Within LAK, Ga3 Hf2 Ni1 [R-3m] is found to have a density of states within about 0.2 eV of the Fermi level of 0.653 states/eV per atom. Within PBEsol, C1 Si5 [P3m1] (+1.6% biaxial strain in the (0001) plane, other dimensions held) is found to have a density of states within about 0.2 eV of the Fermi level of 0.122 states/eV per atom, an energy relative to the unstrained cell of 5.438 meV/atom and a mean in-plane stress, positive in tension of 3.210 GPa. Al2 Pt5 Y1 [I4/mmm] was studied in HSE06, where its density of states within about 0.2 eV of the Fermi level equals 0.170 states/eV per atom, its shear modulus (Hill average) equals 80.14 GPa, its Young's modulus (Hill average) equals 210.7 GPa, its elastic constant C11 equals 277.7 GPa, its elastic constant C12 equals 152.0 GPa and its elastic constant C13 equals 143.7 GPa. Within PBEsol, PtZnGa [P-62m] is found to have a density of states within about 0.2 eV of the Fermi level of 0.252 states/eV per atom. body-centered cubic barium (+3% biaxial strain in the (001) plane, other dimensions held) was studied in PBEsol, where its density of states within about 0.2 eV of the Fermi level equals 1.312 states/eV per atom, its mean Fermi velocity equals 3.569 10⁵ m/s, its Drude plasma energy (mean over directions) equals 2.814 eV, its Drude plasma energy (in the basal plane) equals 2.826 eV, its Drude plasma energy (along c) equals 2.789 eV and its resistivity times mean free path, ρλ (mean over directions) equals 25.29 10⁻¹⁶ Ω m². ZrAuCuIn [F-43m] (on the lattice of ZrIrCuIn) was studied in rSCAN, where its density of states within about 0.2 eV of the Fermi level equals 0.329 states/eV per atom and its mean Fermi velocity equals 6.956 10⁵ m/s. Within r2SCAN, Mg1 Sr1 Zn1 [P4/nmm] is found to have a density of states within about 0.2 eV of the Fermi level of 0.647 states/eV per atom. Within WC, TiRhZn [P-3m1] is found to have a density of states within about 0.2 eV of the Fermi level of 0.575 states/eV per atom. CaCo2Si2 [I4/mmm] (on the lattice of CaAg2Si2) was studied in PBEsol+SOC, where its density of states within about 0.2 eV of the Fermi level equals 0.632 states/eV per atom, its largest spin moment on one atom equals 0.605 μB and its largest orbital moment on one atom, in size equals 0.027 μB. Al4 Co1 Ir1 Ni2 [Pmmm] was studied in PBEsol, where its density of states within about 0.2 eV of the Fermi level equals 0.453 states/eV per atom, its shear modulus (Hill average) equals 88.75 GPa, its Young's modulus (Hill average) equals 231.1 GPa, its Poisson's ratio (Hill average) equals 0.302, its longitudinal speed of sound in a polycrystal equals 6.183 km/s and its transverse speed of sound in a polycrystal equals 3.293 km/s. Within PBEsol, Cu1 Mg1 Zn2 [I-4m2] (on the lattice of MgAgZn2) is found to have a density of states within about 0.2 eV of the Fermi level of 0.274 states/eV per atom, a mean Fermi velocity of 10.33 10⁵ m/s, a Drude plasma energy (mean over directions) of 7.628 eV, a Drude plasma energy (in the basal plane) of 7.829 eV, a Drude plasma energy (along c) of 7.209 eV and a resistivity times mean free path, ρλ (mean over directions) of 10.00 10⁻¹⁶ Ω m². Within LDA (VWN), C2 Ge3 Sn1 [P3m1] (+1.6% biaxial strain in the (0001) plane) is found to have a density of states within about 0.2 eV of the Fermi level of 0.113 states/eV per atom.